Calculated properties

monoclinic gallium oxide, pair made of an iron atom occupying a gallium lattice site and a zinc atom occupying a gallium lattice site, q = +1, S = 3/2, 4-fold and 6-fold coordinated Ga sites with mean O–Ga distances of 1.84 and 2.00 Å, approximate C1 symmetry / r2SCAN on HSE06 geometries (remark: the ground state is unsure) / total spin population on the Fe atoms 2.40 electrons / total spin population on the Ga atoms 0.03 electrons / total spin population on the O atoms 0.56 electrons / total spin population on the Zn atoms 0.02 electrons